According to LDA, the (0001) surface of Fe2Co3 in R-3m (4.0 Å film) (remark: doubtful) has a magnetocrystalline anisotropy constant times film thickness, K·t (positive for an easy axis) of 0.657 mJ/m².